DFT results

At the HSE level, MgCoIr [Imma, orthorhombic] shows a calculated energy band gap of 0.00 eV.

According to HSE, Sr7V4Te12O41 [P-1, triclinic] has a calculated energy band gap of 3.99 eV.